Calculated properties

compound & symmetry & system & functional & result \\
\hline
4H-SiC & P63mc & Mg on Si's site, 4H polytype, quasi-cubic (k) Si site, charge -2 & DFT-r2SCAN & Mg–C interatomic distance (3 closest C neighbours) 2.07 Å; Mg–C bond-stretching stiffness for each of the 3 C atoms closest to Mg 7.4 eV/Å²; Mg–C distance (4th nearest C atom) 2.10 Å; spring constant along the line from magnesium to the 4th closest carbon atom 6.7 eV/Å² \\
carbon & Fd$\bar{3}$m, No. 227 & Mg$_\text{C}$, charge state +1, 3 unpaired electrons & DFT-r2SCAN & Mg–C interatomic distance (4 closest C neighbours) 1.87 Å; Mg–C bond-stretching stiffness for each of the 4 C atoms closest to Mg 20.5 eV/Å² \\